First-principles data

rev-vdW-DF2 with HSE06 band edges gives an aluminum dopant on a silicon site (Al_{Si}) in 4H-SiC (substitution at the 2b Wyckoff site, 4-fold coordinated by carbon, mean distance 1.89 Å, chemical potentials set to those of the pure elements) (remark: not checked against measurements) a formation energy (EF = Eg/2) of 0.77 eV and an energetically most favorable charge state, Fermi level halfway between VBM and CBM of -1 e. r2SCAN+rVV10 with HSE06 band edges gives Y on In's site in zinc-blende InSb (F-43m) (with the pure elements as reservoirs) (remark: an unsure finite-size correction; not checked against measurements) a formation energy (EF = Eg/2) of -0.67 eV and an energetically most favorable charge state, Fermi level halfway between VBM and CBM of 0.00 e. rev-vdW-DF2 with HSE06 band edges predicts that a platinum dopant on a gallium site (Pt_{Ga}) in zincblende GaAs (chemical potentials referenced to the elemental phases) (remark: not checked against measurements) has a formation energy (EF = Eg/2) of 1.68 eV and an energetically most favorable charge state, Fermi level halfway between VBM and CBM of 0.00 e. HSE06 predicts that Br on O's site in HfZrO4 (P-1) (an ordered alloy, on the 2i site with 1 Hf + 2 Zr + 1 O neighbours at a mean 2.20 Å, with the pure elements as reservoirs) (remark: not checked against measurements) has a formation energy (EF = Eg/2) of 5.40 eV, an energetically most favorable charge state, Fermi level halfway between VBM and CBM of 1 e, a ΔEf(q = +1) with the Fermi energy at the VBM of 2.67 eV and a ΔEf(q = 0) with the Fermi energy at the VBM of 7.57 eV. HSE06 predicts that a fluorine dopant on a selenium site (F_{Se}) in monoclinic As2Se3 (2-fold As-coordinated 4e site, d_avg = 2.41 Å, each μ fixed at its elemental-phase value) (remark: not checked against measurements) has a formation energy (EF = Eg/2) of -1.67 eV, an energetically most favorable charge state, Fermi level halfway between VBM and CBM of 0.00 e, a ΔEf(q = +1) with the Fermi energy at the VBM of -2.64 eV, a ΔEf(q = 0) with the Fermi energy at the VBM of -1.67 eV and a ΔEf(q = -1) with the Fermi energy at the VBM of -0.44 eV. r2SCAN with HSE06 band edges predicts that an arsenic interstitial (As_{i}) in rutile MgF2 (chemical potentials referenced to the elemental phases) (remark: a lower state may be missing; not checked against measurements) has a formation energy (EF = Eg/2) of 6.11 eV and an energetically most favorable charge state, Fermi level halfway between VBM and CBM of 1 e. r2SCAN with HSE06 band edges predicts that a gadolinium dopant on a silicon site (Gd_{Si}) in alpha-Si3N4 (Wyckoff 6c, CN = 4 (N), d_avg = 1.74 Å, μi = μi(elemental phase)) (remark: not converged with the cell's size; the guest's 4f shell is frozen; not checked against measurements) has a formation energy (EF = Eg/2) of 2.04 eV and an energetically most favorable charge state, Fermi level halfway between VBM and CBM of -1 e. HSE06 predicts that an aluminum dopant on a germanium site (Al_{Ge}) in hexagonal GeO2 (chemical potentials referenced to the elemental phases) (remark: not checked against measurements) has a formation energy (EF = Eg/2) of -1.85 eV, an energetically most favorable charge state, Fermi level halfway between VBM and CBM of -1 e, a ΔEf(q = 0) with the Fermi energy at the VBM of -0.49 eV and a ΔEf(q = -1) with the Fermi energy at the VBM of 1.08 eV. HSE06 predicts that a calcium dopant on a tungsten site (Ca_{W}) in 2H-WS2 (P6_3/mmc) (chemical potentials referenced to the elemental phases) (remark: a hybrid suits this metal reservoir poorly; not checked against measurements) has a formation energy (EF = Eg/2) of 2.59 eV, an energetically most favorable charge state, Fermi level halfway between VBM and CBM of -1 e, a ΔEf(q = 0) with the Fermi energy at the VBM of 3.22 eV, a ΔEf(q = -1) with the Fermi energy at the VBM of 3.38 eV and a ΔEf(q = -2) with the Fermi energy at the VBM of 4.21 eV. rev-vdW-DF2 with HSE06 band edges predicts that a sulfur dopant on a phosphorus site (S_{P}) in cubic ordered InAs0.25P0.75 (P-43m) (ordered alloy, chemical potentials referenced to the elemental phases) (remark: not checked against measurements) has a formation energy (EF = Eg/2) of -0.78 eV and an energetically most favorable charge state, Fermi level halfway between VBM and CBM of 1 e. r2SCAN with HSE06 band edges predicts that an arsenic interstitial (As_{i}) in monoclinic Al7 B1 N8 (Cm) (ordered alloy, chemical potentials referenced to the elemental phases) (remark: a lower state may be missing; not checked against measurements) has a formation energy (EF = Eg/2) of 5.70 eV and an energetically most favorable charge state, Fermi level halfway between VBM and CBM of 1 e. rev-vdW-DF2 with HSE06 band edges gives Co on Zn's site in zinc-blende ZnSe (F-43m) (with the pure elements as reservoirs) (remark: not checked against measurements) a formation energy (EF = Eg/2) of 1.62 eV and an energetically most favorable charge state, Fermi level halfway between VBM and CBM of 0.00 e. HSE06 gives interstitial Zn in β-Ga2O3 (C2/m) (with the pure elements as reservoirs) (remark: a lower state may be missing; not checked against measurements) a formation energy (EF = Eg/2) of 0.45 eV, an energetically most favorable charge state, Fermi level halfway between VBM and CBM of 2 e and a ΔEf(q = +2) with the Fermi energy at the VBM of -3.77 eV. r2SCAN with HSE06 band edges gives a boron dopant on a beryllium site (B_{Be}) in wurtzite BeO (P6_3mc) (chemical potentials referenced to the elemental phases) (remark: not checked against measurements) a formation energy (EF = Eg/2) of 2.45 eV and an energetically most favorable charge state, Fermi level halfway between VBM and CBM of 1 e. r2SCAN with HSE06 band edges gives Hf on Sc's site in ScAl7N8 (Cm) (an ordered alloy, with the pure elements as reservoirs) (remark: not checked against measurements) a formation energy (EF = Eg/2) of 0.12 eV and an energetically most favorable charge state, Fermi level halfway between VBM and CBM of 1 e. r2SCAN with HSE06 band edges gives a boron interstitial (B_{i}) in CuAu-ordered Ga0.5Al0.5As (atomically ordered alloy, growth limit most favourable to defect formation, boron chemical potential of -0.09 eV measured from the element) (remark: a lower state may be missing; not checked against measurements) a formation energy (EF = Eg/2) of 4.15 eV. HSE06 predicts that a hydrogen dopant on an oxygen site (H_{O}) in B-Nb2O5 (occupying 8f with 2 Nb neighbours averaging 1.94 Å, pure elements as chemical-potential references) (remark: not checked against measurements) has a formation energy (EF = Eg/2) of 2.71 eV, an energetically most favorable charge state, Fermi level halfway between VBM and CBM of 1 e, a ΔEf(q = +1) with the Fermi energy at the VBM of 0.62 eV and a ΔEf(q = 0) with the Fermi energy at the VBM of 4.31 eV. r2SCAN with HSE06 band edges predicts that interstitial F in rutile TiO2 (P42/mnm) (with the pure elements as reservoirs) (remark: a lower state may be missing; the guest may have taken a host atom's site; not checked against measurements) has a formation energy (EF = Eg/2) of 0.09 eV and an energetically most favorable charge state, Fermi level halfway between VBM and CBM of 1 e. HSE06 gives a fluorine interstitial (F_{i}) in cubic CdS (F-43m) (chemical potentials referenced to the elemental phases) (remark: a lower state may be missing; not checked against measurements) a formation energy (EF = Eg/2) of -1.64 eV, an energetically most favorable charge state, Fermi level halfway between VBM and CBM of -1 e, a ΔEf(q = +1) with the Fermi energy at the VBM of -1.61 eV and a ΔEf(q = -1) with the Fermi energy at the VBM of -0.59 eV. rev-vdW-DF2 with HSE06 band edges predicts that a gallium dopant on a silicon site (Ga_{Si}) in sinoite (Si2ON2) (chemical potentials referenced to the elemental phases) (remark: not checked against measurements) has a formation energy (EF = Eg/2) of 2.12 eV and an energetically most favorable charge state, Fermi level halfway between VBM and CBM of -1 e. HSE06 predicts that a tantalum interstitial (Ta_{i}) in trigonal Te (chemical potentials referenced to the elemental phases) (remark: an unsure finite-size correction; a lower state may be missing; a hybrid suits this metal reservoir poorly; not checked against measurements) has a formation energy (EF = Eg/2) of 1.61 eV, an energetically most favorable charge state, Fermi level halfway between VBM and CBM of 2 e, a ΔEf(q = +3) with the Fermi energy at the VBM of 0.80 eV, a ΔEf(q = +2) with the Fermi energy at the VBM of 0.89 eV, a ΔEf(q = 0) with the Fermi energy at the VBM of 1.78 eV and a ΔEf(q = -1) with the Fermi energy at the VBM of 2.29 eV. r2SCAN with HSE06 band edges predicts that B replacing Zn in ZnInGaO₄ (IGZO) (R3m) (with the pure elements as reservoirs) (remark: not checked against measurements) has a formation energy (EF = Eg/2) of -1.72 eV and an energetically most favorable charge state, Fermi level halfway between VBM and CBM of 1 e. rev-vdW-DF2 with HSE06 band edges predicts that a chlorine interstitial (Cl_{i}) in bixbyite Sc2O3 (chemical potentials referenced to the elemental phases) (remark: a lower state may be missing; not checked against measurements) has a formation energy (EF = Eg/2) of 2.72 eV and an energetically most favorable charge state, Fermi level halfway between VBM and CBM of -1 e. rev-vdW-DF2 with HSE06 band edges gives a ruthenium interstitial (Ru_{i}) in cubic SrTiO3 (chemical potentials referenced to the elemental phases) (remark: a lower state may be missing; not checked against measurements) a formation energy (EF = Eg/2) of 4.20 eV and an energetically most favorable charge state, Fermi level halfway between VBM and CBM of 3 e. rev-vdW-DF2 with HSE06 band edges gives a hafnium dopant on an arsenic site (Hf_{As}) in α-As2Te3 (4i lattice site bonded to 6 Te, mean bond length 2.87 Å, formation energies referenced to the elements in their standard phases) (remark: not checked against measurements) a formation energy (EF = Eg/2) of -1.99 eV and an energetically most favorable charge state, Fermi level halfway between VBM and CBM of 1 e. r2SCAN+rVV10 with HSE06 band edges gives As on Al's site in AlSb (F-43m) (with the pure elements as reservoirs) (remark: not checked against measurements) a formation energy (EF = Eg/2) of 1.76 eV and an energetically most favorable charge state, Fermi level halfway between VBM and CBM of 0.00 e. r2SCAN with HSE06 band edges predicts that a chromium dopant on an aluminum site (Cr_{Al}) in monoclinic ordered In0.125Al0.875N (Cm) (at the 4b lattice site of an ordered alloy, with 4 nitrogen neighbours averaging 1.89 Å from the site, atoms exchanged with the pure elemental phases) (remark: not checked against measurements) has a formation energy (EF = Eg/2) of 2.69 eV and an energetically most favorable charge state, Fermi level halfway between VBM and CBM of 1 e. HSE06 predicts that interstitial Cl in α-TeO2 (P41212) (with the pure elements as reservoirs) (remark: a lower state may be missing; not checked against measurements) has a formation energy (EF = Eg/2) of 2.03 eV, an energetically most favorable charge state, Fermi level halfway between VBM and CBM of -1 e, a ΔEf(q = +1) with the Fermi energy at the VBM of 1.28 eV and a ΔEf(q = -1) with the Fermi energy at the VBM of 4.13 eV. r2SCAN with HSE06 band edges predicts that a tungsten dopant on a zirconium site (W_{Zr}) in tetragonal O2 Zr1 (P4_2/nmc) (chemical potentials referenced to the elemental phases) (remark: not checked against measurements) has a formation energy (EF = Eg/2) of 4.41 eV and an energetically most favorable charge state, Fermi level halfway between VBM and CBM of 2 e. rev-vdW-DF2 with HSE06 band edges predicts that a carbon dopant on an oxygen site (C_{O}) in rhombohedral ordered PbZr0.5Ti0.5O3 (R3m) (Wyckoff site 9b, coordinated by 1 Zr, 1 Ti and 1 Pb at an average distance of 2.19 Å, chemical potentials set to those of the pure elements) (remark: an unsure finite-size correction; not checked against measurements) has a formation energy (EF = Eg/2) of 5.48 eV and an energetically most favorable charge state, Fermi level halfway between VBM and CBM of 6 e. r2SCAN with HSE06 band edges predicts that a gallium dopant on a silicon site (Ga_{Si}) in zincblende Ge0.5Si0.5 (F-43m) (chemical potentials referenced to the elemental phases) (remark: not checked against measurements) has a formation energy (EF = Eg/2) of 0.01 eV and an energetically most favorable charge state, Fermi level halfway between VBM and CBM of -1 e. rev-vdW-DF2 with HSE06 band edges gives interstitial H in 2H-MoSe2 (P63/mmc) (with the pure elements as reservoirs) (remark: not checked against measurements) a formation energy (EF = Eg/2) of 0.79 eV and an energetically most favorable charge state, Fermi level halfway between VBM and CBM of 1 e.